Computed values

PBEsol on r2SCAN geometries run on Ti5Si3 (space group P63/mcm, hexagonal), Rh solute, Δμi ≤ 0 and vacancy E_f ≥ 0 as the only bounds on the rich limits, no limits from other compounds (remark: the same calculation in r2SCAN missed its lab check) finished: Q (V_Ti mechanism, equilibrium, Ti-rich, from the most stable site) = 6.46 eV, activation energy for Ti-vacancy-mediated diffusion at equilibrium under Si-rich conditions, referenced to the most stable site = 4.26 eV
PBEsol on r2SCAN geometries run on TiSi2 (space group Cmcm, orthorhombic), Ta solute, Δμi ≤ 0 and vacancy E_f ≥ 0 as the only bounds on the rich limits, no limits from other compounds (remark: the same calculation in r2SCAN missed its lab check; this route is in doubt) finished: Q (V_Ti mechanism, equilibrium, Ti-rich, from the most stable site) = 8.82 eV, activation energy for Ti-vacancy-mediated diffusion at equilibrium under Si-rich conditions, referenced to the most stable site = 6.46 eV
optB86b-vdW on r2SCAN geometries run on TiB2 (space group P6/mmm, hexagonal), Ca solute, Δμi ≤ 0 and vacancy E_f ≥ 0 as the only bounds on the rich limits, no limits from other compounds (remark: the same calculation in r2SCAN missed its lab check; may not be converged with the cell's size; this route is in doubt) finished: Q (V_Ti mechanism, equilibrium, Ti-rich, from the most stable site) = 11.26 eV, activation energy for Ti-vacancy-mediated diffusion at equilibrium under B-rich conditions, referenced to the most stable site = 7.97 eV